First-principles data

## In2Ba4S5Te2 (space group P4/mbm, no. 127), (100) facet, 4.2 Å thin film
GGA-PBE results
surface energy: 0.40 J/m^2

## AlYGe (space group Cmcm, no. 63), (100) facet, 4.1 Å thin film
PET-OMAD-S (machine-learned potential) results
surface energy: 1.27 J/m^2

## B2 AlCo, (110) facet, 18.1 Å thin film
DFT-LDA results
remark: doubtful: it includes the strain energy of another functional's geometry
surface energy: 2.53 J/m^2

## Zn3Cd2S4Se (space group R3m, no. 160), (11-20) facet, 8.0 Å thin film
PET-OMat-S+D3(BJ) (machine-learned potential) results
surface energy: 0.52 J/m^2

## VHfGe (space group I4/mmm, no. 139), (001) facet, 21.6 Å thin film
GGA-PBE results
surface energy: 1.88 J/m^2

## delta-TiH2, (111) facet, 15.3 Å thin film
GGA-PBEsol results
remark: doubtful: it includes the strain energy of another functional's geometry
surface energy: 1.58 J/m^2

## LuY2LaO6 (space group P3m1, no. 156), (11-20) facet, 3.7 Å thin film
RPBE results
remark: doubtful: it includes the strain energy of another functional's geometry
surface energy: 0.94 J/m^2

## MoTiC (space group P3m1, no. 156), (11-20) facet, 7.5 Å thin film
PET-OMat-S (machine-learned potential) results
surface energy: 3.03 J/m^2